Simulation summary

Crystal & Space group & Case & Theory & Remark & Result \\
\hline
BeO & P42/mnm & +0.5% biaxial strain in the (001) plane & PET-OMAD-S+D3(BJ) (machine-learned potential) & - & min. optical phonon freq. at Γ (imag. as negative) 157.8 cm^-1 \\
MnWB & P4/mbm & - & HISS & doubtful & min. optical phonon freq. at Γ (imag. as negative) 115.5 cm^-1 \\
VPO5 & P42/mbc & -1% uniaxial strain along [001] & PBEsol & - & min. optical phonon freq. at Γ (imag. as negative) -41.26 cm^-1; average electronic part of the relative permittivity 4.039; zero-frequency electronic refractive index (directional average) 2.010; ne − no 0.172 \\
PtCo3 & Pm-3m & - & PBEsol & - & min. optical phonon freq. at Γ (imag. as negative) 117.4 cm^-1 \\
RbKAuAs & P21/m & - & PET-OMat-S (machine-learned potential) & - & min. optical phonon freq. at Γ (imag. as negative) 35.90 cm^-1 \\
Na2CdGeO4 & I-4 & - & MACE-MPA-0 (machine-learned potential) & - & min. optical phonon freq. at Γ (imag. as negative) 121.5 cm^-1 \\
Al3NiPt & P3m1 & - & HSE06 & - & min. optical phonon freq. at Γ (imag. as negative) 154.0 cm^-1 \\
AlNb2Mo & P4/mmm & - & PBEsol & - & min. optical phonon freq. at Γ (imag. as negative) 142.9 cm^-1 \\
ScSiTe3 & P-31m & - & LDA & - & min. optical phonon freq. at Γ (imag. as negative) 58.99 cm^-1 \\
Y2OS2 & P4/nmm & - & HSE06+D3(BJ) & - & min. optical phonon freq. at Γ (imag. as negative) -28.24 cm^-1 \\
Ge4SnSe2Te3 & R3m & - & PET-OMAD-S (machine-learned potential) & - & min. optical phonon freq. at Γ (imag. as negative) 18.86 cm^-1 \\
Cs2SnClBr5 & I4mm & - & PET-OMat-S (machine-learned potential) & - & min. optical phonon freq. at Γ (imag. as negative) 18.35 cm^-1 \\
LaCoPtSi2 & P4/nmm & - & PBEsol & - & min. optical phonon freq. at Γ (imag. as negative) 84.69 cm^-1 \\
TlSbF8 & Amm2 & - & PET-MAD-S 1.6 (machine-learned potential) & - & min. optical phonon freq. at Γ (imag. as negative) 19.60 cm^-1 \\
CAl4I6O & R3m & - & SevenNet-0+D3(BJ) (machine-learned potential) & - & min. optical phonon freq. at Γ (imag. as negative) -98.76 cm^-1 \\
C3S8 & P-1 & under 1.5 GPa pressure & rVV10 & - & min. optical phonon freq. at Γ (imag. as negative) 45.76 cm^-1 \\
Ti6NbWFe4 & I4/mmm & - & PET-OMat-S (machine-learned potential) & - & min. optical phonon freq. at Γ (imag. as negative) 98.03 cm^-1 \\
TaPt2Pd & Pmmn & - & SevenNet-l3i5 (machine-learned potential) & - & min. optical phonon freq. at Γ (imag. as negative) 63.58 cm^-1 \\
K3InF6 & I4/m & - & PBEsol & - & min. optical phonon freq. at Γ (imag. as negative) -71.97 cm^-1; average electronic part of the relative permittivity 2.064; zero-frequency electronic refractive index (directional average) 1.437; ne − no 0.012 \\
CsRb3P2Br10 & Pmm2 & - & PBEsol & - & min. optical phonon freq. at Γ (imag. as negative) 23.55 cm^-1; average electronic part of the relative permittivity 3.644; zero-frequency electronic refractive index (directional average) 1.909 \\
MoIrCo & P21/m & - & MACE-MPA-0 (machine-learned potential) & - & min. optical phonon freq. at Γ (imag. as negative) 117.0 cm^-1 \\
C2N2S3 & Pnma & - & r²SCAN+D3(BJ) & - & min. optical phonon freq. at Γ (imag. as negative) 45.56 cm^-1 \\
Ti6GeSb & Pm-3 & - & MACE-MPA-0 (machine-learned potential) & - & min. optical phonon freq. at Γ (imag. as negative) 120.6 cm^-1 \\
SrAg2Te2 & C2/c & - & HISS & - & min. optical phonon freq. at Γ (imag. as negative) 11.59 cm^-1 \\
Zn2Hg2SSe3 & R3m & - & PET-OMat-S (machine-learned potential) & - & min. optical phonon freq. at Γ (imag. as negative) 18.59 cm^-1 \\
Sr2Cu2CdGe3 & Amm2 & - & PBEsol & - & min. optical phonon freq. at Γ (imag. as negative) 35.60 cm^-1 \\
Y2Pt5Si2 & P4/mmm & - & PET-OMat-S (machine-learned potential) & - & min. optical phonon freq. at Γ (imag. as negative) 67.54 cm^-1 \\
uranium boron carbide & Cmcm & (001) biaxial strain, ε = +0.8% & PET-OMat-S (machine-learned potential) & - & min. optical phonon freq. at Γ (imag. as negative) 117.1 cm^-1 \\
MgRuIn & Amm2 & - & PET-MAD-S 1.6 (machine-learned potential) & - & min. optical phonon freq. at Γ (imag. as negative) 66.19 cm^-1 \\
TaNbAu8 & P4/m & - & MACE-MPA-0 (machine-learned potential) & - & min. optical phonon freq. at Γ (imag. as negative) 54.31 cm^-1 \\
HgZn4SSe4 & R3m & - & PET-MAD-S 1.6 (machine-learned potential) & - & min. optical phonon freq. at Γ (imag. as negative) 23.31 cm^-1 \\
La4Tl2O & I4/mmm & - & PBEsol & - & min. optical phonon freq. at Γ (imag. as negative) 45.35 cm^-1 \\